Calculated properties

Formula  Symmetry  Case  Theory  Remark  Result
amorphous indium gallium zinc oxide with an atomic ratio of In:Ga:Zn = 2:2:1  -  H atom (of a hydroxyl; nearest O at 0.971 and 2.12 Å; its O has Zn at 2.02 Å (which has 4 O), Ga at 2.03 Å (5 O), In at 2.30 Å (6 O)) at interstitial H (charge +1; as a hydroxyl; nearest metals Ga at 2.4 Å, In at 2.5 Å, Ga at 2.5 Å, Zn at 2.6 Å and Ga at 2.9 Å)  LAK on r2SCAN geometries  such values missed their lab check, which had only other elements; a learned potential made the glass  NQCC C_Q for ²H 0.274 MHz; quadrupolar asymmetry parameter η_Q 0.07
polar orthorhombic Hf0.5Zr0.5O2 (space group Pca2₁)  -  (001) layer biaxially strained by +1%, one Hf16Zr16O64 quasirandom cell, no configurational averaging  DFT (LDA)  not checked against measurements  cell length a 5.250 Å; lattice parameter b 5.047 Å; c lattice parameter 4.980 Å
the reaction Ti(CH3)* + H* → Ti* + CH4* on N/Ti-terminated TiN(100)  -  -  harmonic transition-state theory on optB88-vdW//rev-vdW-DF2  the same calculation in rev-vdW-DF2 missed its lab check on barriers; the saddle is only one stage's, and another may be higher; DFT didn't follow the whole path  log10 of the reverse rate coefficient in s⁻¹ per surface site at 300 °C, for unit coverages of the reacting species 10.1
polar Pca2₁ Hf0.5Zr0.5O2 containing Ga on 12.5% of cation sites together with compensating O-site vacancies on 3.12% of O sites  -  (001) layer biaxially strained by -2%, one Hf14Zr14Ga4O62 quasirandom cell, no configurational averaging  DFT (PBEsol)  not checked against measurements  mean static dielectric constant at fixed strain 24.6; static relative permittivity ε_r along the film normal at constant strain 29.6; ε_∞ (mean) 5.18; ε_a at fixed strain (static, long axis) 20.5; constant-strain static dielectric constant, b-axis component 23.7; ε_c at fixed strain (static, polar axis) 29.6
the aqueous equilibrium [Fe(H2O)6]²⁺ + F⁻ ⇌ [FeF(H2O)5]⁺ + H2O  -  -  PBE0-D3(BJ)/SMD//B3LYP-D4 with 12 explicit outer waters  the same calculation in ωB97M-V/SMD missed its lab check; the method's mean absolute error on like measurements is 2.2 log units  log10 of the association constant at 25 °C 3.7
BN  F-43m  vacancy of B next to a vacancy of N, charge +2, spin 1, about C3v symmetry, nucleus: B with 4 N at 1.52 to 1.58 Å, 1.52 Å from the atom with the most spin, mean of 6 alike  hybrid DFT (HSE06)  the sign means little, as η is near 1  ¹¹B nuclear quadrupole coupling eQV_zz/h -0.54 MHz; electric field gradient asymmetry parameter 0.97
a-InGaZnO4 at a low density of 5.53 g/cm³  -  Zn atom (bonded to 3 O and 1 H; to 4 O without the defect; 1.72 Å from the defect) at an O vacancy holding one H (charge -1; as H on metal; the missing O was bonded to 1 In, 1 Ga and 2 Zn; nearest metals Ga at 1.9 Å, Zn at 2.0 Å, In at 2.2 Å, Zn at 2.7 Å and Ga at 3.5 Å)  DFT (r2SCAN)  such values missed their lab check; a learned potential made the glass; it may ionize in a larger cell; metals trap two of the electrons, and in HSE06 such forms are almost never as stable as charge +1; the sign means little, as η is near 1  electric quadrupole interaction constant C_Q(⁶⁷Zn) 17.4 MHz; quadrupolar asymmetry parameter η_Q 0.90
Sr-doped monoclinic Hf0.5Zr0.5O2 (P21/c) with Sr on 3.12% of cation sites and charge-compensating vacancies on 1.56% of O sites  -  in-plane cell vectors of the polar phase's (001) plane scaled by -1% biaxial strain, own orientation of lowest energy, one special quasi-random Zr16Hf15SrO63 cell  r2SCAN+rVV10  -  monoclinic β angle 98.1 °; volume per cation site 34.24 Å³; average biaxial film stress σ_f (compressive negative) -5.1 GPa
α-cristobalite SiO2(101) with 4.9 single silanols per nm²  -  reaction O-AlMe2* + H → O-AlMe(CH2)* + H2 (hydrogen abstraction by a radical; following O-H* + AlMe3 → O-AlMe2* + CH4; the grafted Al is bonded to one O and one OH of the surface), 1.63 nm² cell  rev-vdW-DF2//r2SCAN+rVV10  not checked against measurements  forward reaction barrier from the adsorbed state 0.14 eV; E_TS relative to separated reactants 0.03 eV; reverse activation barrier measured from the adsorbed final state 0.38 eV; overall barrier height, largest energy difference between any state and a later, higher one, counting desorption 0.14 eV
perovskite-phase SrTiO3 with La occupying 1 of the Sr sites and N occupying 1 of the O sites in 8 formula units  -  most stable configuration found, fully relaxed cell, P1 symmetry  DD-PBE0 on r2SCAN+rVV10 geometries  not checked against measurements  calculated E_gap 2.8 eV
the reaction acac* + CH3CH2OH* → Hacac* + CH3CH2O* on Mo(110)  -  Hacac: acetylacetone (enol), acac: acetylacetonate  harmonic transition-state theory on RPBE//rev-vdW-DF2  a lower minimum lies just before the saddle  log10 of the forward reaction rate per site in s⁻¹ at unit coverages and 200 °C 9.1; log10 of the forward reaction rate per site in s⁻¹ at unit coverages and 300 °C 9.6; log10 of the forward reaction rate per site in s⁻¹ at unit coverages and 400 °C 10.0
orthorhombic zirconium disilicide  Cmcm, No. 63  randomly located zirconium vacancy defects (V_Zr), 2.9 defects per 100 lattice sites, i.e. 9% of the Zr sublattice, static lattice, directionally averaged  LDA + Kubo-Greenwood on PBEsol geometries  not checked against measurements  residual electrical resistivity 124 μΩ·cm; concentration-normalised residual resistivity of the defects 42 μΩ cm per % of sites
amorphous In2O3  -  O atom (neighbours In at 2.09 Å (which has 4 O), In at 2.12 Å (5 O), In at 2.20 Å (7 O), In at 2.54 Å (5 O); 2.68 Å from the defect) at interstitial H (charge -1; as H on metal; nearest metals In at 1.9 Å, In at 1.9 Å, In at 2.7 Å, In at 2.7 Å and In at 3.4 Å)  HSE06 on r2SCAN geometries  such values missed their lab check; a learned potential made the glass; usually not the lowest form at this charge; includes a lasting rearrangement of the glass  ¹⁷O NMR quadrupolar coupling parameter C_Q 2.19 MHz; quadrupolar asymmetry parameter η_Q 0.49
antiparallel bilayer of SnS2 with its upper layer shifted 5/12 of the cell's long diagonal from AbC CbA stacking  -  at -4% biaxial strain, sites lettered from the bottom, anions in capitals, AbC AcB is at 1/3  r2SCAN+rVV10  not checked against measurements  ΔE vs. AbC AcB stacking 7.31 meV per unit cell; d_int (distance between the layers' facing atomic planes) 3.192 Å; dipole potential step (upper vacuum relative to lower vacuum) -1.3 mV
SiClCH2CHCH2(ads) → CH2CHCH2(ads) + SiCl(ads) on mixed-terminated (Ni/Si) NiSi(111)  -  -  harmonic transition-state theory on optB88-vdW//rev-vdW-DF2  the same calculation in rev-vdW-DF2 missed its lab check on barriers  log10 of the reverse rate coefficient in s⁻¹ per surface site at 300 °C, for unit coverages of the reacting species -0.3
conversion of Co(CH3N(CH2)CH2CH2N(CH3)CH3) to Co plus CH3N(CH2)CH2CH2N(CH3)CH3 (all adsorbed) on a CoSi2(111) slab terminated by Si atoms  -  -  optB88-vdW//rev-vdW-DF2  this method puts whole depositions too far uphill  reaction energy with each species adsorbed separately 0.35 eV
4H-carborundum  -  Ca(Si) defect, quasi-cubic Si site, spin moment 1 μB in charge state +1 and 2 μB in charge state 0  hybrid DFT (HSE06)  the spin is unsure; may be a broken-symmetry spin state; such values missed their lab check  lattice relaxation energy in charge state +1, starting from the relaxed structure of charge state 0 0.38 eV; mean number of phonons emitted (Huang–Rhys factor) on relaxing in charge state +1 from the charge 0 geometry 6.9; ħΩ (charge +1, +1/0 configuration coordinate) 47 meV; lattice relaxation energy in charge state 0, starting from the relaxed structure of charge state +1 0.27 eV; mean number of phonons emitted (Huang–Rhys factor) on relaxing in charge state 0 from the charge +1 geometry 4.8; ħΩ (charge 0, +1/0 configuration coordinate) 44 meV
gas-phase dissociation CNMe → NMe + C  -  parent molecule: methyl isocyanide  ωB97M-V//ωB97X-D3(BJ)  not checked against measurements  D_0 8.79 eV
amorphous Si3N4 with 4.3 NH2 and 4.3 NH per nm², carrying the product of N-H* + MoCl5 → N-MoCl4* + HCl  -  reaction MoCl4* + H2 → MoHCl3* + HCl, 1.16 nm² cell, gas at 10 Pa  transition-state theory on optB88-vdW//r2SCAN+rVV10  not checked against measurements; its edge-sharing tetrahedra may be unusually reactive; one patch of a glass that a learned potential made; the precursor's own reaction is doubtful; the slab has a lower form  Arrhenius E_a of the reaction from the adsorbed state at 250 °C 1.05 eV; common logarithm of the forward reaction rate coefficient (per second, from the adsorbed state) at 250 °C -0.5; log10 of the fraction of impinging molecules that react at 250 °C -12.9
[Al(H2O)6]³⁺(aq) + C4H5NO4²⁻(aq) ⇌ [Al(C4H5NO4)(H2O)3]⁺(aq) + 3 H2O  -  ligand, in any protonation state: L-aspartate  PBE0-D3(BJ)/SMD//B3LYP-D4 with no outer waters  the same calculation in ωB97M-V/SMD missed its lab check; the method's mean absolute error on like measurements is 8.8 log units  log10 of the association constant at 25 °C 32.5
YF3 (010)  -  reaction Y(NMe2)2* + F* + HNMe2(g) → Y(NMe2)3* + HF(g) at a top Y atom (originally bonded to 8 F), in-plane supercell area: 1.66 nm2  r2SCAN+rVV10  not checked against measurements; a state may be metastable  reaction energy of the ligand uptake step 3.40 eV
amorphous indium gallium zinc oxide with an atomic ratio of In:Ga:Zn = 5:1:6  -  O atom (bonded to 2 In and 2 Zn; 2.99 Å from the defect) at an O vacancy holding one H (charge +1; as H on metal; the missing O was bonded to 1 In, 1 Ga and 1 Zn; nearest metals Ga at 1.8 Å, In at 2.0 Å, Zn at 2.8 Å, In at 3.4 Å and Zn at 3.7 Å)  LAK on r2SCAN geometries  such values missed their lab check; a learned potential made the glass  ¹⁷O NMR quadrupolar coupling parameter C_Q -2.54 MHz
gaseous MoO(OEt)⁻  -  triplet, anion of: ethoxooxomolybdenum  r2SCAN-D4//ωB97X-D3(BJ)  the singlet is spin-contaminated, so the true gap is probably about twice this  triplet-to-singlet electronic energy change 0.12 eV
CuAu-ordered AlGaAs2  P-4m2, No. 115  Sb(As) defect, chemically ordered alloy  hybrid DFT (HSE06)  -  sole stable charge state 0.00 e
Si(100)-(2×1), with one H on each dimer atom  -  reaction Ru(cymene)(chd) → Ru(cymene)* + chd (Ru(cymene)(chd) = (1,3-cyclohexadiene)(p-cymene)ruthenium), 1.18 nm² cell  optB88-vdW//r2SCAN+rVV10  r2SCAN+rVV10 missed its lab check on barriers; a lower path may exist; crowded by its periodic images  transition-state energy relative to the adsorbed state 1.37 eV; E_TS relative to the separated reactants 0.35 eV
gas-phase reaction Mo(cyclo[CH2CHCHCHCHCHCH])(CO)2 + Si(OH)(NH2)3 → MoH(cyclo[CH2CHCHCHCHCHCH])(OSi(NH2)3)(CO)2  -  second reactant: a molecular model of a silanol on nitride; surface modeled: silicon nitride  transition-state theory with Eckart tunneling on r2SCAN-D4//ωB97X-D3(BJ)  not checked against measurements  log10 rate constant (cm3 molecule-1 s-1, 100 °C, high-P limit) -14.7; log10 rate constant (cm3 molecule-1 s-1, 200 °C, high-P limit) -15.1; log10 rate constant (cm3 molecule-1 s-1, 300 °C, high-P limit) -15.3; log10 rate constant (cm3 molecule-1 s-1, 400 °C, high-P limit) -15.5
aqueous conversion of [La(OH)3(H2O)4] (roughly pentagonal bipyramidal, singlet) to [La(OH)3(H2O)2] (trigonal bipyramidal, singlet)  -  liquid water as the balancing species  ωB97M-V/SMD//B3LYP-D4 with no outer waters  not checked against measurements  standard Gibbs free energy change at 25 °C -21.0 kJ/mol
amorphous In-Ga-Zn oxide (In:Ga:Zn = 2:3:1)  -  In atom (neighbours O at 2.07, 2.10, 2.11, 2.12 and 2.20 Å; nearest metal Ga at 3.11 Å; 5.01 Å from the defect) at an O vacancy (charge +1; the missing O was bonded to 3 In; nearest metals In at 1.7 Å, In at 2.2 Å, In at 2.3 Å, Ga at 3.1 Å and Zn at 3.4 Å)  DFT (r2SCAN)  a learned potential made the glass; this form is never the stable one in HSE06  s-orbital spin population in the atom's PAW sphere 0.004 electrons; p spin population ρ_p inside the atom's PAW sphere 0.003 electrons; spin-up minus spin-down d occupation in the atom's PAW sphere 0.001 electrons
Gd–Ti co-doped polar o-phase ZrO2 (Pca2_1) with Gd on 12.5% and Ti on 6.25% of cation sites, compensated by vacancies on 3.12% of O sites  -  unstressed, disorder represented by a single Zr26Gd4Ti2O62 quasirandom cell  DFT (LDA)  the polar phase is strongly distorted  mean static dielectric constant at fixed strain 27.4; ε_a at fixed strain (static, long axis) 22.4; constant-strain static dielectric constant, b-axis component 27.9; ε_c at fixed strain (static, polar axis) 31.8
individual Ru atom on an uncovered GaAs(110) substrate  -  -  r2SCAN+rVV10  this method missed its lab check on barriers; it lies within the top layers, so is no ordinary adatom; functionals disagree on its spin  activation energy for adatom hopping along the easiest direction 0.895 eV; hopping diffusion barrier along the second easiest direction 1.925 eV
ordinary Zn–O bond in the vicinity of the interface of amorphous HfO2 on amorphous InGaZn4O7  -  0.2 Å into the amorphous HfO2 from interface 1, total charge 0, reaction: among the atoms of Zn-O + H2O, a step that breaks O-Hf and O-H and forms Ga-O, Zn-O, Zn-O, O-Hf and O-H  RPBE  one path at one site in one model; the products have a lower arrangement; not checked against measurements  reaction energy (negative = exothermic) 0.49 eV
asymmetric 27.8° grain boundary (2 -8 7)/(-10 4 1) (Σ13) in fcc Al  -  -  LAK + Landauer transport  the same calculation in r2SCAN missed its lab check  areal resistance 0.385 fΩ m²; average reflection probability R for electrons incident from the (2 -8 7) grain 33.5 %; average reflection probability R for electrons incident from the (-10 4 1) grain 35.8 %; ballistic Landauer conductance per unit area 0.8994 ×10¹⁵ S/m²